We ran HSE06 ΔSCF on r2SCAN geometries on La on Zr's site next to Sc on Hf's site in HfZrO4 in Pc (polar orthorhombic phase, Hf and Zr in alternate (001) planes, charge 0, atom: Sc with 7 O at 2.01 to 2.31 Å, part of the defect) (remark: such values missed their lab check, which had only other elements) and found that its core-level Sc 2p binding-energy shift (relative to Sc on Hf's site at charge -1) is 0.12 eV.